r2SCAN meta-GGA predicts that Sc5ZrPd6 in Immm, #71 has a DOS at E_F of 0.73 per eV per atom.

r2SCAN meta-GGA gives Sc4Ta2In3N3 in C2/c, #15 a DOS at E_F of 0.25 per eV per atom.

r2SCAN meta-GGA predicts that TlCu(SeO4)(OH) in P21/m, #11 has an elastic modulus c44 of 6.5 GPa, an elastic modulus c55 of 16.4 GPa, an elastic modulus c66 of 19.6 GPa, an elastic modulus c15 of 8.9 GPa, an elastic modulus c25 of -0.6 GPa and an elastic modulus c35 of 3.3 GPa.

r2SCAN shifted to the HSE06 gap gives Ba3GeO4 in Pmn21, #31 a lowest photon energy with direct absorption coefficient α_dir ≥ 1 μm⁻¹ of 3.59 eV, a theoretical absorption onset relative to the band gap of 0.00 eV, a lowest photon energy with direct absorption coefficient α_dir ≥ 10 μm⁻¹ of 3.90 eV, a direct contribution to the absorption coefficient at 589 nm of 0.00 per μm and an ideal solar cell efficiency for a 0.5 μm thick absorber with direct absorption only of 0.9 %.